formula, functional, remark, longitudinal speed of sound [km/s], transverse sound velocity vt [km/s]
melt-quenched amorphous silicon boron oxynitride (Si₀.₅₈B₀.₄₂O₀.₇₆₈N₀.₆₈₁), r²SCAN+rVV10, a learned potential made the glass, 7.49, 4.29
melt-quenched amorphous B₀.₅₇Mg₀.₁₉Al₀.₁₈Si₀.₀₆O₁.₄₄, r²SCAN+rVV10, a learned potential made the glass, 5.70, 3.20
melt-quenched amorphous Si₀.₅₁B₀.₂₇Ca₀.₂₂O₁.₆₅, r²SCAN+rVV10, a learned potential made the glass, 5.34, 3.00
amorphous Si57K30B13 oxide, r²SCAN+rVV10, a learned potential made the glass, 4.38, 2.54
melt-quenched amorphous silicon boron aluminum oxynitride (Si₀.₆₂B₀.₃₁Al₀.₀₇O₀.₅₂₅N₀.₈₅₇), r²SCAN+rVV10, a learned potential made the glass, 8.30, 4.77
melt-quenched amorphous Nb₀.₇₆Ta₀.₁₃W₀.₁₁Ox, r²SCAN+rVV10, a learned potential made the glass; the cells have voids, 4.00, 2.27
melt-quenched amorphous aluminum silicon boron magnesium oxynitride (Al₀.₄₄Si₀.₂₆B₀.₁₈Mg₀.₁₂O₁.₃₈₉N₀.₁₂₁), r²SCAN+rVV10, a learned potential made the glass, 6.92, 3.85
amorphous Si78B22 oxynitride with 16% N, r²SCAN+rVV10, a learned potential made the glass, 6.56, 3.81